First-principles data

Sr2MgZn2Sn2(PO4)4 (space group P1) by r2SCAN shifted to the HSE06 gap => index of refraction at 57° to the a-axis for a wavelength of 589 nm 1.82, refractive index at 32° from [001] at a wavelength of 589 nm 1.86, real part of the refractive index at 589 nm with the electric field 39° off the b axis 2.42
Ge<sub>3</sub>NbO<sub>9</sub>Rb (space group P-6c2, #188) by r2SCAN shifted to the HSE06 gap => RI at 589 nm (polarization ⊥ c) 1.76, RI at 589 nm (along c) 1.80
Na<sub>3</sub>O<sub>6</sub>SbZn<sub>2</sub> (space group C2/m, #12) by r2SCAN shifted to the HSE06 gap => n(589 nm, E ⊥ ab) 1.78, refractive index along the b axis at 589 nm 1.85, a-axis refractive index at 589 nm 1.85
B<sub>3</sub>Ba<sub>3</sub>F<sub>5</sub>O<sub>9</sub>Sr<sub>4</sub> (space group P6<sub>3</sub>mc, #186) by r2SCAN shifted to the HSE06 gap => RI at 589 nm (polarization ⊥ c) 1.68, RI at 589 nm (along c) 1.70
Cu<sub>2</sub>DyO<sub>4</sub>Tm (space group P-3m1, #164) by r2SCAN shifted to the HSE06 gap => RI at 589 nm (polarization ⊥ c) 2.21, RI at 589 nm (along c) 2.02
AgLaSe<sub>4</sub>Sr<sub>2</sub> (space group P2/m, #10) by r2SCAN+rVV10 shifted to the HSE06 gap => refractive index at 44° from [001] at a wavelength of 589 nm 2.57, refractive index along the b axis at 589 nm 2.61, index of refraction at 25° to the a-axis for a wavelength of 589 nm 2.62
HfPu<sub>3</sub>S<sub>8</sub>Tl<sub>3</sub> (space group R-3m, #166) by r2SCAN+rVV10 shifted to the HSE06 gap => RI at 589 nm (polarization ⊥ c) 3.26, RI at 589 nm (along c) 2.62
CsRb2CuO2 (space group Pnnm) by r2SCAN+rVV10 shifted to the HSE06 gap => a-axis refractive index at 589 nm 1.89, refractive index along the b axis at 589 nm 1.90, RI at 589 nm (along c) 1.90
Sr7Y6SeF30 (space group R-3) by r2SCAN shifted to the HSE06 gap => RI at 589 nm (polarization ⊥ c) 1.63, RI at 589 nm (along c) 1.64
CsCaICl2 (space group P4/mmm) by r2SCAN shifted to the HSE06 gap+SOC => RI at 589 nm (polarization ⊥ c) 1.74, RI at 589 nm (along c) 1.77
CsHSO4 (space group P21/c) by r2SCAN shifted to the HSE06 gap => refractive index along the b axis at 589 nm 1.53, index of refraction at 9° to the a-axis for a wavelength of 589 nm 1.54, refractive index at 589 nm nearly normal to the ab plane 1.58
CsBaYCl6 (space group P-31c) by r2SCAN+rVV10 shifted to the HSE06 gap => RI at 589 nm (polarization ⊥ c) 1.64, RI at 589 nm (along c) 1.61